Simulation summary

[PET-MAD-S 1.6 (machine-learned potential)] Cu2AlBS4 (No. 82), (100) facet, d_slab = 5.1 Å (remark: doubtful: the cells may differ in a second way, such as a distortion that only some of them made, so their differences needn't come from the stated change): E_surf = 0.9 J/m2
[r2SCAN+D3(BJ)] AlGaTe5 (No. 82): ΔHf = -0.3 eV per atom